Calculated properties

With r2SCAN on HSE06 geometries, we obtain for Ge on In's site next to Zn on In's site in bixbyite In2O3 in Ia-3 (charge +1, spin 1/2, on the In site with 6 O at a mean 2.18 Å and the In site with 6 O at a mean 2.19 Å, about C1 symmetry, nucleus: In with 6 O at 2.11 to 2.43 Å, 2.43 Å from the atom with the most spin) (remark: a lower, rearranged state exists; the isotropic part lacks core polarization) an A_iso(¹¹⁵In) of -165 MHz and an axial component of the ¹¹⁵In hyperfine tensor, (A∥ − a_iso)/2 of 1.46 MHz.